We ran r²SCAN with HSE06 band edges on Hf<sub>2</sub>Au/GaP(110) (remark: this method failed its lab check) and found that its φ<sub>Bn</sub> is 1.21 eV and its φ<sub>Bp</sub> is 1.02 eV. We ran DFT-r2SCAN on crystalline IrNb on amorphous Al2O3 with 7 O/nm² between them (remark: a learned potential made the glass; this method failed its lab check) and found that its EWF is 4.804 eV. When TiSi(001)/Si(111) contact with Al dopant atoms on interfacial Si sites (sheet concentration of 1.95×10¹⁴ atoms/cm²) is calculated with DFT-r2SCAN (remark: a nearly equal site gives another shift; the contact is strongly strained; an idealized interface; this method failed its lab check), the ΔE (substituting for Si in bulk TiSi, relative to the main interface site) is 0.54 eV. We ran dielectric-dependent PBE0 on the 1L WSe<sub>2</sub>/a-Nd<sub>0.6</sub>Sc<sub>0.4</sub>O<sub>1.29</sub>N<sub>0.14</sub> interface (remark: a learned potential made the glass; this method failed its lab check; 4f levels left out) and found that its calculated dielectric film band gap (E<sub>g</sub>) is 4.192 eV. We ran r²SCAN+rVV10 with HSE06 band edges on TaON(100) on top of ZnPtF<sub>6</sub>(01-12) and found that its VBO (TaON relative to ZnPtF<sub>6</sub>) is 1.25 eV and its CBO (TaON relative to ZnPtF<sub>6</sub>) is 0.06 eV. When Se in place of Si at the interface of MoSi2(110) on Si(001) (1.12×10¹⁴ per cm²) is calculated with DFT-r2SCAN (remark: an idealized interface; this method failed its lab check), the barrier height for electrons (Φ<sub>B</sub>,n) is 0.26 eV and the p-type Schottky barrier height is 0.52 eV. When the CuTe(001)/NdCuS<sub>2</sub>(011) contact is calculated with r²SCAN+rVV10 with HSE06 band edges (remark: this method failed a lab check: a barrier's change between two metals on one substrate; 4f levels left out), the φ<sub>Bn</sub> is 1.43 eV and the φ<sub>Bp</sub> is 0.64 eV. When InGaAs<sub>2</sub>(100) [zincblende (110)] on top of Cu<sub>2</sub>O(110) is calculated with r²SCAN+rVV10 with HSE06 band edges, the VBO (InGaAs<sub>2</sub> relative to Cu<sub>2</sub>O) is 0.45 eV and the CBO (InGaAs<sub>2</sub> relative to Cu<sub>2</sub>O) is -0.94 eV. We ran r²SCAN+rVV10 on orthorhombic BiVO<sub>4</sub>(010) on top of GaF<sub>3</sub>(01-12) and found that its interfacial work of separation is 1.11 J m-2, its shortest interatomic distance across the interface is 1.96 angstrom and its interface dipole is -2.35 eV. We ran r²SCAN+rVV10 on Sr<sub>2</sub>Ge(100) on top of ZnO<sub>2</sub>H<sub>2</sub>(101) and found that its interfacial work of separation is 1.31 J m-2, its shortest interatomic distance across the interface is 2.21 angstrom and its interface dipole is -0.94 eV. When Cu<sub>2</sub>CdGeTe<sub>4</sub>(001) on top of SiSe<sub>2</sub>(010) is calculated with r²SCAN+rVV10, the interfacial work of separation is 0.39 J m-2, the shortest interatomic distance across the interface is 2.54 angstrom and the interface dipole is 0.65 eV. We ran DFT-r2SCAN on Pd3Co on amorphous ZrO2 (remark: a learned potential made the glass) and found that its work function Φ of the detached electrode is 4.799 eV and its work per unit area to separate the interface without relaxation is 1.303 J m-2.